When Lu4ON3 (Pm-3m) is calculated with PBE, the net magnetization is 0.00 Bohr magnetons per atom. When BaCaMgGe2 (Amm2) is calculated with r2SCAN, the heat of formation is -0.65 eV per atom.